When In8Se3 (space group R-3m) is calculated with r2SCAN+rVV10, the formation energy is -0.3 eV per atom.

We ran GGA-PBEsol on NaSrPbNbO6 (space group F-43m) and found that its formation energy is -2.1 eV per atom.

When Li3NbS2Se2 (space group Cc) is calculated with GGA-PBEsol, the formation energy is -1.0 eV per atom.

We ran GGA-PBEsol on Ir4ZnGa3 (space group P4/mmm) and found that its formation energy is -0.4 eV per atom.

When RhCoZnAl (space group F-43m) is calculated with GGA-PBEsol, the formation energy is -0.5 eV per atom.

We ran r2SCAN+D4 on C38H52N2Se2 (space group P-1) (remark: doubtful: it includes the strain energy of another functional's geometry) and found that its formation energy is -0.1 eV per atom.

When ZrPt3Ge2Si2 (space group Pm) is calculated with GGA-PBEsol, the formation energy is -0.6 eV per atom.

We ran DFT-LDA on Ca3Mo2O7 (space group I4/mmm) (remark: doubtful: it includes the strain energy of another functional's geometry) and found that its formation energy is -2.8 eV per atom.

When Sr2ScBiSn2O9 (space group Cmmm) is calculated with r²SCAN, the formation energy is -2.4 eV per atom.

When ordered Zr2.5Ti0.5GaC (space group Amm2) is calculated with AM05 (remark: doubtful: it includes the strain energy of another functional's geometry), the formation energy is -0.7 eV per atom.

When Au6In2Ge (space group C2/m) is calculated with SevenNet-l3i5 (machine-learned potential), the formation energy is -0.1 eV per atom.

We ran r²SCAN on Ni3Ag6Sn2Bi (space group P3m1) and found that its formation energy is 0.1 eV per atom.

We ran BLYP on SrLaVO4 (space group Cmmm) (remark: doubtful: it includes the strain energy of another functional's geometry) and found that its formation energy is -3.1 eV per atom.

We ran GGA-PBEsol on V6IrCo (space group I4/mmm) and found that its formation energy is -0.2 eV per atom.

When CaPb2Hf3O9 (space group Cmmm) is calculated with MACE-MPA-0 (machine-learned potential), the formation energy is -2.9 eV per atom.

We ran DFT-LDA on SrMgZn2Ga2 (space group P-3m1) (remark: doubtful: it includes the strain energy of another functional's geometry) and found that its formation energy is -0.3 eV per atom.

When ScNb2O6 (space group P-1) is calculated with MACE-MPA-0 (machine-learned potential), the formation energy is -3.0 eV per atom.

We ran BEEF-vdW on Hf5Pt3 (space group P4/mmm) and found that its formation energy is -0.8 eV per atom.

When C4H6N2S2Si (space group Pmmn) is calculated with rVV10, the formation energy is -0.2 eV per atom.

When Ca2SiSe4 (space group P21/m) is calculated with MACE-MPA-0+D3(BJ) (machine-learned potential), the formation energy is -1.4 eV per atom.

When C4H6N6O3 (space group C2/c) is calculated with PBEsol+D3(BJ) (remark: doubtful: it includes the strain energy of another functional's geometry), the formation energy is -0.3 eV per atom.

When RbNaGeF6 (space group P312) is calculated with PET-MAD-S 1.6 (machine-learned potential), the formation energy is -3.0 eV per atom.

We ran HSE on ordered CsZn0.5Cd0.5As (space group P-4m2) and found that its formation energy is -0.5 eV per atom.

When Sc2Re2BC2 (space group P1) is calculated with SevenNet-0 (machine-learned potential), the formation energy is -0.4 eV per atom.